formula; space group; system; theory; result
BaAuSn; Cmcm, No. 63; -; PBEsol; electronic density of states near the Fermi level (within about 0.4 eV) 0.806 states/eV per atom
Mn2CoB2; Cmmm, No. 65; palladium substituting for cobalt, 1 out of 6; PBEsol; "electronic density of states near the Fermi level (within about 0.4 eV) 0.772 states/eV per atom; electron spin polarization in an energy window around E_F -1.25 %; net magnetic moment of the simulation cell (spin only) 28.32 Bohr magnetons; maximum atom-resolved spin moment 1.836 Bohr magnetons"
LaHfGe3; P6_3/mmc, No. 194; neutral helium at an interstitial site, 30-atom host supercell; TM; electronic density of states near the Fermi level (within about 0.4 eV) 0.263 states/eV per atom
NiAs-type SnCu; -; -; mBEEF; electronic density of states near the Fermi level (within about 0.4 eV) 0.306 states/eV per atom
Ta3B2; P4/mbm, No. 127; selenium substituting for boron, 1 out of 12; HSE06; electronic density of states near the Fermi level (within about 0.4 eV) 0.198 states/eV per atom
RuCoAl; F-43m, No. 216; neutral aluminum vacancy, 24-atom host supercell; HSE12s; "electronic density of states near the Fermi level (within about 0.4 eV) 0.411 states/eV per atom; electron spin polarization in an energy window around E_F -47.14 %; net magnetic moment of the simulation cell (spin only) 28.43 Bohr magnetons; maximum atom-resolved spin moment 2.473 Bohr magnetons"
Co2NiCu5; Pmm2, No. 25; -; mTASK; "electronic density of states near the Fermi level (within about 0.4 eV) 0.578 states/eV per atom; electron spin polarization in an energy window around E_F -53.00 %; maximum atom-resolved spin moment 2.027 Bohr magnetons"
Hf3TaSe8; P-3m1, No. 164; neutral oxygen at an interstitial site, 36-atom host supercell; MS-PBEl; electronic density of states near the Fermi level (within about 0.4 eV) 0.219 states/eV per atom